Computed values

1. NbPtGa (space group F-43m, No. 216): PBEsol lowest optical-branch frequency at the BZ center (negative for an imaginary mode) 191.4 cm^-1
2. MgLaScCd (space group F-43m, No. 216), +2% strain applied along the [100] axis: r²SCAN lowest optical-branch frequency at the BZ center (negative for an imaginary mode) 92.85 cm^-1
3. Fe4Co5 (space group I4/mmm), on the lattice of Fe4Pd5: MACE-MPA-0 (machine-learned potential) lowest optical-branch frequency at the BZ center (negative for an imaginary mode) 90.00 cm^-1
4. SrIrGe2 (space group R-3m, No. 166), under biaxial strain of +0.75% in the (0001) plane: r²SCAN lowest optical-branch frequency at the BZ center (negative for an imaginary mode) 57.29 cm^-1
5. Au5SiSb (space group P4/mmm): PBEsol lowest optical-branch frequency at the BZ center (negative for an imaginary mode) 48.85 cm^-1, basal-plane resistivity due to electron-phonon scattering at 300 K 16.13 micro-ohm cm, c-axis resistivity due to electron-phonon scattering at 300 K 38.28 micro-ohm cm, total EPC strength λ 0.458, average distance an electron travels between collisions at 300 K 8.264 nm
6. LaAgZnAl2 (space group I-4m2): PET-MAD-S 1.6 (machine-learned potential) lowest optical-branch frequency at the BZ center (negative for an imaginary mode) 63.75 cm^-1
7. TiVW2 (space group P4/mmm, No. 123): r²SCAN lowest optical-branch frequency at the BZ center (negative for an imaginary mode) 96.81 cm^-1, basal-plane resistivity due to electron-phonon scattering at 300 K 17.45 micro-ohm cm, c-axis resistivity due to electron-phonon scattering at 300 K 22.05 micro-ohm cm, total EPC strength λ 0.964, average distance an electron travels between collisions at 300 K 3.179 nm
8. Mg2Pb3S5 (space group R-3m, No. 166), -1% strain applied along the [1-100] axis: MACE-MPA-0 (machine-learned potential) lowest optical-branch frequency at the BZ center (negative for an imaginary mode) 33.24 cm^-1
9. Mg2CdBN3 (space group P6_3/mmc, No. 194): SevenNet-0 (machine-learned potential) lowest optical-branch frequency at the BZ center (negative for an imaginary mode) 33.12 cm^-1
10. RbMgP (space group P4/nmm): PET-MAD-S 1.6 (machine-learned potential) lowest optical-branch frequency at the BZ center (negative for an imaginary mode) 73.26 cm^-1
11. Cs5F4I (space group C2/m, No. 12): r²SCAN lowest optical-branch frequency at the BZ center (negative for an imaginary mode) 27.34 cm^-1
12. Ba4Mg2PtAuSn4 (space group Imm2): PBEsol lowest optical-branch frequency at the BZ center (negative for an imaginary mode) 33.94 cm^-1
13. CsRbV2N4 (space group F-43m, No. 216), -1% strain applied along the [110] axis: r²SCAN lowest optical-branch frequency at the BZ center (negative for an imaginary mode) 39.40 cm^-1
14. Na3InI2Cl4 (space group P-1, No. 2), under biaxial strain of +3% in the (001) plane, other dimensions fixed: PET-OMAD-S+D3(BJ) (machine-learned potential) lowest optical-branch frequency at the BZ center (negative for an imaginary mode) 29.93 cm^-1
15. SnMoS3Te (space group P3m1, No. 156): rVV10 lowest optical-branch frequency at the BZ center (negative for an imaginary mode) -30.82 cm^-1
16. BeCd2O3 (space group Imm2, No. 44), under biaxial strain of -2.4% in the (001) plane: PBEsol lowest optical-branch frequency at the BZ center (negative for an imaginary mode) 55.11 cm^-1
17. monoclinic gallium telluride (space group C2/m, No. 12): r2SCAN+D3(BJ) lowest optical-branch frequency at the BZ center (negative for an imaginary mode) 41.06 cm^-1
18. dinickel boride (space group I4/mcm, No. 140), 4.5 GPa: r²SCAN lowest optical-branch frequency at the BZ center (negative for an imaginary mode) 167.0 cm^-1
19. CoBi (space group P63/mmc), on the lattice of CoSb: PBEsol lowest optical-branch frequency at the BZ center (negative for an imaginary mode) 133.3 cm^-1
20. MoPt (space group Amm2): r²SCAN lowest optical-branch frequency at the BZ center (negative for an imaginary mode) 114.8 cm^-1
21. In3B2P2As3 (space group R3m, No. 160): PBEsol lowest optical-branch frequency at the BZ center (negative for an imaginary mode) 31.50 cm^-1
22. IrCu3Ag2 (space group P-3m1): PBEsol lowest optical-branch frequency at the BZ center (negative for an imaginary mode) 44.37 cm^-1
23. ZrSnS3Se (space group P3m1): rVV10 lowest optical-branch frequency at the BZ center (negative for an imaginary mode) 25.21 cm^-1
24. B5PAsSb3 (space group R3m, No. 160), under biaxial strain of -0.75% in the (10-10) plane: HSE06 lowest optical-branch frequency at the BZ center (negative for an imaginary mode) 74.05 cm^-1